Simulation summary

According to DFT-HSE06, MgCd2Zn3S6 (P3m1) has a mean electron effective mass of 0.20 m_e. At the EAM (force field) level, Zr2Co2Ag (Immm) ((001) plane strained biaxially by -1.5%) (remark: doubtful: it relaxed to a cell whose proportions differ from the given one's by over 8%) shows a lowest optical phonon at the zone centre (negative if imaginary) of 35.27 cm⁻¹. At the DFT-PBEsol level, Pd2In (P-1) shows a volume of 16.1 Å³/atom. According to r2SCAN+rVV10, ZrMoSe3Te (P3m1) has a volume of 24.0 Å³/atom. According to DFT-HSE06, K2HfF4BrCl (Cm) (remark: doubtful: it includes the strain energy of another functional's geometry) has a formation energy of -3.03 eV/atom. According to LAK, Pd4Cu2InSn (Cmmm) (remark: doubtful: it includes the strain energy of another functional's geometry) has an energy of mixing from Pd2CuIn and Pd2CuSn in the I4/mmm structure of -3.063 meV/atom. At the rMS-RPBEl level, Au10SnGe (P-1) shows a density of states within about 0.4 eV of the Fermi level of 0.321 states/eV per atom. According to PET-MAD-S 1.6 (machine-learned potential), YScN2 (R3m) has a bulk modulus of 164 GPa. At the r2SCAN+D3(BJ)-ATM level, MgLuNO (Pmc2_1) (keeping the MgLaNO lattice) shows a lowest optical phonon at the zone centre (negative if imaginary) of 94.07 cm⁻¹, a mean electronic relative permittivity of 4.513 and a long-wavelength refractive index (mean over directions) of 2.124. At the BEEF-vdW level, RuCuO3 (Pmmm) shows a volume of 11.7 Å³/atom. According to DFT-r2SCAN, K2AlGaTe4 (I-42m) has a density of 4.354 g/cm³, a mean distance to the nearest neighbour of 2.864 Å, a lattice constant a of 8.650 Å, a lattice constant c of 6.986 Å and a mean distance from the Ga site to its 4 nearest neighbours of 2.657 Å. At the r2SCAN+SOC level, RbMg4P2As (P4/mmm) shows a formation energy of -0.79 eV/atom.